DFT results

Mo<sub>3</sub>MnAl<sub>2</sub> [P4mm, No. 99] by MACE-MPA-0 (machine-learned potential) => C<sub>44</sub> 74.32 GPa, Poisson's ratio from the Hill-averaged bulk and shear moduli 0.322, longitudinal sound speed in the polycrystalline material 6.070 km/s, S-wave velocity of the polycrystalline material 3.112 km/s, Debye temperature from elastic constants 424.7 K